{"compound": "ZnHfN2", "space_group": "I-42d", "method": "DFT (PBEsol)", "polycrystalline shear wave velocity [km s⁻¹]": 2.359, "elastic Debye temperature θD [K]": 333.7}
{"compound": "ordered Cs2.5Rb0.5AuBr2", "space_group": "C2", "method": "MACE-MPA-0 (machine-learned potential)", "polycrystalline shear wave velocity [km s⁻¹]": 1.049, "elastic Debye temperature θD [K]": 95.96}
{"compound": "ordered Sc2Te0.5Se2.5", "space_group": "C2", "method": "PET-OMAD-S (machine-learned potential)", "polycrystalline shear wave velocity [km s⁻¹]": 2.437, "elastic Debye temperature θD [K]": 279.4}
{"compound": "ordered AgAl0.5In0.5Se0.5S1.5", "space_group": "P1", "method": "SevenNet-0+D3(BJ) (machine-learned potential)", "polycrystalline shear wave velocity [km s⁻¹]": 1.689, "elastic Debye temperature θD [K]": 198.8}
{"compound": "TaZr3Ga2", "space_group": "Fmm2", "method": "DFT (PBEsol)", "polycrystalline shear wave velocity [km s⁻¹]": 2.947, "elastic Debye temperature θD [K]": 367.0}
{"compound": "ordered AlP0.125As0.375Sb0.5", "space_group": "R3m", "method": "DFT (PBEsol)", "polycrystalline shear wave velocity [km s⁻¹]": 2.932, "elastic Debye temperature θD [K]": 329.8}
{"compound": "ZnAlGaSe3Te", "space_group": "P1", "method": "PET-OMAD-S (machine-learned potential)", "polycrystalline shear wave velocity [km s⁻¹]": 2.196, "elastic Debye temperature θD [K]": 247.5}
{"compound": "Mg2ZnCd3Se6", "space_group": "P1", "method": "PET-OMat-S (machine-learned potential)", "polycrystalline shear wave velocity [km s⁻¹]": 1.914, "elastic Debye temperature θD [K]": 211.2}
{"compound": "Mg2ZrSO3", "space_group": "Cm", "method": "MACE-MPA-0 (machine-learned potential)", "polycrystalline shear wave velocity [km s⁻¹]": 3.428, "elastic Debye temperature θD [K]": 458.4}
{"compound": "Sr2Mg2SeS3", "space_group": "Pmm2", "method": "DFT (PBEsol)", "polycrystalline shear wave velocity [km s⁻¹]": 2.773, "elastic Debye temperature θD [K]": 321.6}
{"compound": "ordered RbKSe0.75S0.25", "space_group": "Pm", "method": "MACE-MPA-0 (machine-learned potential)", "polycrystalline shear wave velocity [km s⁻¹]": 1.715, "elastic Debye temperature θD [K]": 172.4}
{"compound": "CsNaSn2O3", "space_group": "C2", "method": "DFT (PBEsol)", "polycrystalline shear wave velocity [km s⁻¹]": 1.235, "elastic Debye temperature θD [K]": 143.0}
{"compound": "Zr6AgAuZn4", "space_group": "I4/mmm", "method": "SevenNet-l3i5 (machine-learned potential)", "remark": "doubtful: it relaxed to a cell whose proportions differ from the given one's by over 8%", "polycrystalline shear wave velocity [km s⁻¹]": 1.755, "elastic Debye temperature θD [K]": 220.2}
{"compound": "AgGa2S3I", "space_group": "Cm", "method": "DFT (PBEsol)", "polycrystalline shear wave velocity [km s⁻¹]": 2.003, "elastic Debye temperature θD [K]": 231.4}
{"compound": "rubidium chloride", "space_group": "R3m", "method": "DFT (PBEsol)", "polycrystalline shear wave velocity [km s⁻¹]": 1.640, "elastic Debye temperature θD [K]": 166.7, "experiment": "RbCl (rock salt, Fm-3m): transverse speed of sound = 1.65 km/s (300 K, Hill average of single-crystal elastic constants, resonance); RbCl (rocksalt, Fm-3m): Debye temperature = 169 K (from elastic constants, zero-temperature value from experimental elastic constants)"}
{"compound": "Rh2Ni", "space_group": "Immm", "method": "DFT (PBEsol)", "polycrystalline shear wave velocity [km s⁻¹]": 3.353, "elastic Debye temperature θD [K]": 479.7}